DFT results

- underdense amorphous InGaZnO₄ of density 5.24 g/cm³, Zn atom (bonded to 4 O; to 3 O without the defect; 2.66 Å from the defect) at interstitial H (charge +1; as a hydroxyl; nearest metals Zn at 2.7 Å, Zn at 2.7 Å, Zn at 2.7 Å, Zn at 3.5 Å and In at 3.8 Å): LAK on r2SCAN geometries (remark: such values missed their lab check; a learned potential made the glass) quadrupole coupling C_Q of ⁶⁷Zn -43.4 MHz